Formula	Space group	Functional	Wavelength (dip in reflectance) [nm]	Reflectance (dip in reflectance) [%]
NbPdS2	P63/mmc	DFT (r2SCAN)	470	31